## gaseous TeS2, name: tellurium disulfide
G0W0@ωB97X-D3(BJ)//ωB97X-D3(BJ) results
remark: not checked against measurements
IE of occupied level 2, numbered from the top with degenerate levels merged: 11.8 eV
IE of occupied level 3, numbered from the top with degenerate levels merged: 12.2 eV
IE of occupied level 4, numbered from the top with degenerate levels merged: 12.8 eV
IE of occupied level 5, numbered from the top with degenerate levels merged: 17.8 eV
IE of occupied level 6, numbered from the top with degenerate levels merged: 21.3 eV
IE of occupied level 7, numbered from the top with degenerate levels merged: 23.8 eV